## In5AsSb4 (space group R3m)
MACE-MPA-0 (machine-learned potential) results
shear modulus (Hill average): 17.32 GPa
Young's modulus (Hill average): 45.70 GPa
elastic constant C11: 72.00 GPa
elastic constant C12: 31.07 GPa
elastic constant C13: 24.61 GPa
elastic constant C33: 74.86 GPa

## tetragonal SrCa2PbO (space group No. 123)
DFT (PBEsol) results
remark: doubtful
shear modulus (Hill average): 43.62 GPa
Young's modulus (Hill average): 102.7 GPa
Poisson's ratio (Hill average): 0.177
longitudinal speed of sound in a polycrystal: 4.519 km/s
transverse speed of sound in a polycrystal: 2.830 km/s
elastic Debye temperature: 322.4 K